{"formula": "SiO₂ layer on the (1-100) surface of GaN", "case": "Ga dangling bond (backed by three N) (charge 0; spin moment 1 μB; 0.6 Å into the GaN from the interface; nearest its centre are Ga at 0.0 Å, N at 2.0 Å and N at 2.0 Å) in a stack", "xc": "PBEsol on HSE06 geometries", "remark": "atoms' shifts narrowly missed their lab check; one small model of the interface", "initial-state contribution to the defect-induced Ga 2p binding-energy shift of an atom 0.0 Å from the defect's center [eV]": 0.23, "defect-induced ΔEB(N 1s) (initial state, one atom 2.0 Å from the defect center, lower of 2 distinct values there) [eV]": 0.03, "mean defect-induced chemical shift of the nitrogen 1s binding energy (initial state, 2 atoms, higher-valued of 2 environments at 2.0 Å from the defect centre) [eV]": 0.09, "initial-state contribution to the defect-induced Si 2p binding-energy shift of an atom 3.0 Å from the defect's center [eV]": 0.04, "initial-state contribution to the defect-induced Ga 2p binding-energy shift of an atom 3.1 Å from the defect's center [eV]": 0.00, "defect-induced Ga 2p core-level binding energy shift (initial-state approximation, mean of 4 atoms at 3.2 Å from the defect centre) [eV]": 0.02}
{"formula": "TiAl", "sg": "P4/mmm", "case": "Cl trapped at a vacancy of Ti, Cl next to 4 Ti and 4 Al, one Al atom moved from its own site to a site of Ti, including the vacancy's formation, Cl taken from Cl2 gas, removed Ti referred to the pure element", "xc": "RPBE on rescaled r2SCAN geometries", "remark": "not checked against measurements; run without spin, though r2SCAN would give the crystal moments", "heat of solution without zero-point correction [eV]": 1.68, "heat of solution with the ZPE correction calculated in r2SCAN [eV]": 1.70}